Computed values

4H-SiC (P63mc), Hg on Si's site, 4H polytype, charge -1, spin 1/2, on the hexagonal site of Si, about C1 symmetry, nucleus: C with 3 Si at 1.84 to 1.85 Å and 1 Hg at 2.22 Å, with the most spin by DFT-HSE06 => carbon-13 contact hyperfine coupling 37.6 MHz, dipolar ¹³C hyperfine coupling constant T (A∥ = a_iso + 2T) 38.1 MHz, N↑ − N↓ in the atom's Voronoi cell 0.394 electrons, local s-channel spin population (PAW-sphere projection) 0.012 electrons, PAW-sphere p spin population of the atom 0.214 electrons
C (Fd-3m), Na on C's site, charge 0, spin 3/2, about Td symmetry, nucleus: C with 4 C at 1.52 to 1.55 Å, 2.28 Å from the atom with the most spin, mean of 12 alike by r²SCAN on HSE06 geometries (remark: in a test radical the isotropic part was over 25% off the all-electron value) => carbon-13 contact hyperfine coupling 12.9 MHz, dipolar ¹³C hyperfine coupling constant T (A∥ = a_iso + 2T) 1.65 MHz